Calculated properties

According to r2SCAN+rVV10, adsorbed aniline on the bare (110) surface of tantalum (molecular adsorbate, areal density 0.81 nm⁻²) (remark: this method missed its lab check) has an adsorption energy, defined as E(adsorbate/surface) − E(surface) − E(free adsorbate) of -3.91 eV.

At the HSE06-D3//r2SCAN+rVV10 level, HfCp2Cl2 adsorbed on bare monoclinic WO3(001) (molecular adsorbate, areal density 0.92 nm⁻²) (remark: not checked against measurements; at best metastable, as a reacted form is lower in r2SCAN+rVV10) shows an adsorption energy, defined as E(adsorbate/surface) − E(surface) − E(free adsorbate) of -1.33 eV.

At the ωB97M-V/C-PCM//B3LYP-D4 level, Ge–H bond rupture by F⁻(aq) in the Ge model cluster Ge(GeH3)(OH)2–H (associative pathway, 3 additional explicit waters, etchant concentration 1 mol/L) (remark: this method missed its lab check; ωB97M-V's barriers for Ge and SiGe are far above those from measured etch rates) shows a Δ‡G at 25 °C (greatest increase from the reactants or any preceding local minimum) of 138.6 kJ mol⁻¹ and a log10 of the reaction rate per bond in 1/s from the Eyring equation at 25 °C with 1 M etchant of -11.5.

According to ωB97M-V//ωB97X-D3(BJ), dissociative electron capture by gaseous SO(OH) to form the SO⁻ anion and neutral OH (remark: not checked against measurements) has a thermodynamic threshold (T = 0 K) of 1.79 eV.

According to DFT (LDA), wurtzite AlN containing 25 at.% erbium relative to total cations (fully relaxed, one Al36Er12N48 SQS, lowest unconstrained polarization switching pathway found for 48 f.u.) (remark: not checked against measurements) has a switching barrier E_b of 70.8 meV per formula unit.

At the DFT-PBEsol level, polar orthorhombic (Pca21) ZrO2 with Ga on 3.12% of the cation sites, Sc on 3.12% of the cation sites and compensating vacancies on 1.56% of the O sites (stress-free, one quasi-random Zr30GaScO63 cell, uniform polarization reversal through the tetragonal structure) (remark: not checked against measurements) shows a switching barrier E_b of 37.9 meV per formula unit, a total energy change on polarization reversal with the dopant configuration frozen of 29.7 meV per formula unit and a c-axis spontaneous polarization, half the polarization change on switching of 48.0 μC/cm2.

At the r2SCAN+rVV10 level, the reaction Ru(EtCp)2 → C14H17Ru* + H* (by C-H scission; Ru(EtCp)2 = bis(ethylcyclopentadienyl)ruthenium) on H-covered Ru(0001) (1 ML, fcc sites) (supercell area of 1.01 nm²) (remark: not checked against measurements) shows a ΔE_rxn (separated reactants → adsorbed products) of 0.66 eV.

At the DFT-r2SCAN level, the vacancy–H complex (Vac_Al–H_i) in alpha-alumina (charge -2, C1 symmetry, local vibrational mode: the 2nd highest of 3, a bend or wag of H across its bond to O) shows a harmonic wavenumber shift Δν for ¹⁸O-for-¹⁶O substitution at one oxygen atom 0.99 Å from the defect's hydrogen of -4.4 cm⁻¹.

At the r2SCAN+rVV10 level, the reaction Si-O + HF → Si-F + H-O of one molecule with one Si-O bond in non-crystalline SiO2 of normal mass density from a bond-switching simulation (at the bond giving the lowest saddle point located) (remark: barely checked against measurements; the glass is a bond-switching model; probably about 0.2 eV too low, to judge by coupled cluster on molecules; the attacked bond doesn't fully break) shows a barrier to reaction from the molecule's energetically most favourable state beside the bond of 0.62 eV.

According to ωB97M-V without VV10//ωB97X-D3(BJ), gaseous Si(CF3)Cl (name: chloro(trifluoromethyl)silicon) (remark: not checked against measurements) has an orientationally averaged static electronic polarizability of 8.72 Å3.

At the optB88-vdW//r2SCAN+rVV10 level, the reaction N-[C2H6ClSi]* + MoCl5 → N-MoCl4* + [C2H6ClSi]Cl at a full inhibitor layer of dichlorodimethylsilane (bound by SiMe2Cl2 + H* → SiC2H6Cl* + HCl; 2.6 per nm²) on a-Si3N4 with 4.3 NH2/nm² and 4.3 NH/nm² (supercell area of 1.16 nm²) (remark: not checked against measurements; from a constrained structure, not a true saddle; its edge-sharing tetrahedra may be unusually reactive; one patch of a glass that a learned potential made; the slab has a lower form) shows a ΔE_TS (vs. separated reactants) of 2.95 eV.

According to LDA + Kubo-Greenwood on PBEsol geometries, randomly distributed C_Si substitutional defects in CoSi2 (cobalt disilicide) (Fm-3m, cubic) (concentration 4% on the silicon sublattice, 2.9 per 100 sites overall, frozen ions, orientationally averaged) (remark: not checked against measurements; many defects may have changed form on relaxing) has a residual resistivity ρ_0 of 76.8 uOhm cm and a ρ_res/c (c = defect concentration) of 26 μΩ cm per % of sites.